DFT results

According to GGA-PBEsol, fcc Pd (-1.2% uniaxial strain along [001]) has a bulk resistivity at room temperature of 8 μΩ·cm. Measurements on unstrained Pd (fcc, Fm-3m) find a resistivity of 10.8 μΩ cm (273 K).
At the GGA-PBEsol level, TiNb2N3 (titanium niobium nitride) [P-6m2] shows a bulk resistivity at room temperature of 34 μΩ·cm.